Simulation summary

Zr₆PtIn [Pm-3], neutral In vacancy (V_In), 32-atom simulation cell, with respect to the elemental phases; PET-OMat-S (machine-learned potential); ΔEf: 3.3 eV
YRuIrSi₂ [I-4m2], neutral Y vacancy (V_Y), 25-atom simulation cell, with respect to the elemental phases; DFT-PBEsol; ΔEf: 5.1 eV
Pd₃Cu₁₃ [Amm2], neutral Pd-on-Cu antisite defect (Pd_Cu) (site 3 of 7), Pd-rich limit, 32-atom supercell; SevenNet-0 (machine-learned potential); ΔEf: -0.2 eV
Y₃Zr₃TaN₈ [R-3m], neutral Ta-on-Zr antisite defect (Ta_Zr), 30-atom simulation cell, with respect to the elemental phases; DFT-PBEsol; ΔEf: 1.4 eV
ordered BaZr₀.₅Ti₀.₅O₃ [Fm-3m], neutral Cu interstitial defect (Cuᵢ), 30-atom simulation cell, with respect to the elemental phases; SevenNet-l3i5+D3(BJ) (machine-learned potential); ΔEf: 4.5 eV
V₁₂CuGe₃ [Pmmm], neutral vanadium vacancy (Vac_V) (site 5 of 5), 32-atom simulation cell, with respect to the elemental phases; SOGGA11 (remark: doubtful: it includes the strain energy of another functional's geometry); ΔEf: 1.1 eV
Mg4NbPd5 [P4/mmm], neutral Nb vacancy, 40-atom cell, from the pure elements; DFT (LDA) (remark: doubtful: it includes the strain energy of another functional's geometry); ΔEf: 2.3 eV
Li₂MnZrSe₄ [P2/m], neutral Zr vacancy (V_Zr), 32-atom simulation cell, with respect to the elemental phases; DFT (r2SCAN) (remark: not the ground state); ΔEf: 5.9 eV
Ta₂IrGa₃ [P6₃/mmc], neutral Ir vacancy (V_Ir), 36-atom simulation cell, with respect to the elemental phases; DFT-PBEsol; ΔEf: 1.7 eV
Zr₆AuAg [I4/mmm], neutral Zr vacancy (V_Zr) (next to 12 Zr), 32-atom simulation cell, with respect to the elemental phases; SOGGA11 (remark: doubtful: it includes the strain energy of another functional's geometry); ΔEf: 2.5 eV
In₃Al₃As₄Sb₂ [Cm], neutral As vacancy (V_As) (site 2 of 4), 36-atom simulation cell, with respect to the elemental phases; AM05 (remark: doubtful: it includes the strain energy of another functional's geometry); ΔEf: 2.6 eV
Ga₄NP₂As [Pm], neutral As-on-P antisite defect (As_P) (site 2 of 2), 32-atom simulation cell, with respect to the elemental phases; DFT-PBEsol (remark: doubtful: it includes the strain energy of another functional's geometry); ΔEf: 0.4 eV